Calculated properties

We ran r²SCAN on Au<sub>3</sub>GaPd<sub>4</sub> [I4/mmm] and found that its compression modulus is 167 GPa.
We ran r²SCAN+rVV10 on Bi2GeSe4 [R3m] and found that its compression modulus is 35 GPa.
We ran r²SCAN on Mg<sub>3</sub>Ni<sub>2</sub> [R-3] and found that its compression modulus is 68 GPa.
When Al<sub>2</sub>Fe<sub>3</sub>Si<sub>4</sub> [Cmcm] is calculated with r²SCAN, the compression modulus is 191 GPa.
When Au<sub>2</sub>InMg<sub>7</sub> [I4/mmm] is calculated with r²SCAN, the compression modulus is 55 GPa.
When LaPS [Pnma] is calculated with r²SCAN, the compression modulus is 73 GPa.
We ran r²SCAN on NbScTi<sub>2</sub> [P4/mmm] and found that its compression modulus is 90 GPa.
We ran r²SCAN+rVV10 on CuTe [P-3m1] and found that its compression modulus is 33 GPa.